Computed values

Q: What does rSCAN give for ordered Al0.25In0.75P0.75Sb0.25 (Pm) (remark: doubtful: it includes the strain energy of another functional's geometry)?
A: The excess enthalpy over a mechanical mixture of Pmm2 In4P3Sb and Pmm2 Al4P3Sb is 6.780 meV/atom.